When InGaSb2 (P3m1) is calculated with PET-OMat-S (machine-learned potential), the formation energy is -0.1 eV per atom.
We ran vdW-DF on CsCl-type LiAg and found that its formation energy is -0.3 eV per atom.
We ran rSCAN on In2GaN3 (P3m1) (remark: doubtful: it includes the strain energy of another functional's geometry) and found that its formation energy is -0.2 eV per atom.
We ran PET-OMat-S (machine-learned potential) on Ta4MoWCo2 (P4/nmm) (2 + 2 superlattice) and found that its formation energy is -0.1 eV per atom.